compound & method & remark & adsorption energy (negative if bound) [eV] & formation energy (against HBr(g), SiH4(g) and H2(g)) [eV] \\
\hline
SiHBr$_{3}$ on Si-terminated NbSi$_{2}$(10$\bar{1}$2) & RPBE//rev-vdW-DF2 & the same calculation in rev-vdW-DF2 missed its lab check; some starts fell apart, so it may be short-lived & 0.35 & -1.71 \\